DFT results

* Li2Cd2O3 (lithium cadmium oxide) in R-3m: r2SCAN shear modulus 55 GPa, E 142 GPa
* Sc4Hf3O12 (scandium hafnium oxide) in P-1: r2SCAN shear modulus 82 GPa, E 217 GPa